Calculated properties

compound	system	method	remark	result
clean Ge(001)-2x1	reaction GeH3SiH3(g) → GeH3* + SiH3* (dissociative adsorption; the two halves go to facing atoms of two dimer rows) at whichever two nearby dimer atoms give the lowest path (bare Ge and bare Ge), cell cross-section 2.56 nm² parallel to the surface	rev-vdW-DF2//r²SCAN+rVV10	not checked against measurements	adsorption energy before reaction (negative if bound) -0.51 eV; reaction energy from separated reactants to product -1.24 eV; energy of the product at the best site found, relative to the separated reactants -1.61 eV
Si(100)(2×1) with two Cl atoms per dimer (one on each Si)	etch step (*Si)2(*SiCl)SiCl + ClF3(g) → (*Si)2SiClF + *SiCl(ClF2) (ClF3 breaking the Si-Si dimer bond), computational cell spanning 1.18 nm² in the surface plane	rev-vdW-DF2//r²SCAN+rVV10	not checked against measurements	reactant adsorption energy (negative if bound) -0.31 eV; product energy relative to the separated reactants -1.43 eV; product energy relative to the separated reactants at the best site found -3.58 eV
α-cristobalite SiO2(101) surface with 4.9 single silanol groups/nm²	reaction Sn-O-H* + LaCp3 → Sn-O-La(C5H5)2* + CpH (next cycle's ligand exchange; following O-H* + SnCl4 → O-SnCl3* + HCl and then O-SnCl3* + H2O → O-SnCl2(OH)* + HCl and then O-SnCl2(OH)* + H2O → O-SnCl(OH)2* + HCl and then O-SnCl(OH)2* + H2O → O-Sn(OH)3* + HCl; the grafted Sn is bonded to one O and one OH of the surface), calculated in a cell of 1.63 square nanometers	RPBE//r²SCAN+rVV10	not checked against measurements; the starting surface has a lower form	reactant adsorption energy (negative if bound) 0.19 eV; net energy change from isolated reactants to isolated products 0.13 eV; reaction energy from separated reactants to separated products at the most favorable site found -0.23 eV; E(adsorbed products before desorption) − E(separated reactants) 0.18 eV; gaseous product desorption energy -0.04 eV
hydroxylated monoclinic HfO2(-111) with 2.3 terminal OH, 2.3 bridging OH and 2.3 H2O per nm²	reaction O-H* + Sn(NMe2)4 → O-Sn(NMe2)3* + HNMe2 (first ligand exchange), cell cross-section 1.31 nm² parallel to the surface	rev-vdW-DF2//r²SCAN+rVV10	not checked against measurements	adsorption energy before reaction (negative if bound) -1.07 eV; E(separated products) − E(separated reactants) -0.13 eV; reaction energy at the most stable site found, from separated reactants to separated products -1.45 eV; energy of reaction from isolated reactants to adsorbed products, before any product desorbs -1.09 eV; product desorption energy 0.96 eV
β-Si3N4(0001) passivated by 6.0 NH2 and 6.0 NH per nm²	etch step (*N)2(*NH)SiF + HBr(g) → (*N)2SiBrF···*NH2 (HBr adding across the Si-N back bond (to *NH)), simulation cell with a 1.50 nm² cross-section parallel to the surface	RPBE//r²SCAN+rVV10	not checked against measurements; a proton is already shared or passed in the adsorbed state	adsorption energy before reaction (negative if bound) -0.63 eV